First-principles data

1. MgHg3Se4 (P-43m), electrons: r2SCAN + SOC (remark: The undoped crystal's own electrons and holes change the coefficient by 10 μV/K or more up to 10¹⁸ per cm³ at 600 K and up to 10¹⁹ at 900 K, and the second set's often at heavier doping and lower temperature too. Those values hang on the gap, and on giving electrons and holes the same relaxation time. r2SCAN usually makes a gap too narrow. HSE06 gives these bands a gap of 0.65 eV) thermopower S with 1e+18 carriers/cm³ at 900 K -122 μV K⁻¹, thermopower S with 1e+19 carriers/cm³ at 900 K -120 μV K⁻¹
2. iron monoaluminide (P4/mmm, no. 123): r²SCAN average on-site force constant of Fe 147 N/m, average on-site force constant of Al 147 N/m
3. BeCu2SnTe4 (I-4, no. 82), 300 K: r2SCAN+rVV10 upper cut-off frequency enclosing 50% of the integrated spectral thermal conductivity κ(ω) for 100 nm grains 47 cm⁻¹, upper cut-off frequency enclosing 90% of the integrated spectral thermal conductivity κ(ω) for 100 nm grains 87 cm⁻¹
4. cubic B7BrCu3O13 boracite: r2SCAN and HSE06 ε∞ 3.43, refractive index (RI) 1.85, birefringence 0.000, reflectivity below the band gap 0.089, electronic polarizability 22.8 Å³ per formula unit, highest polar LO phonon frequency 1275 cm⁻¹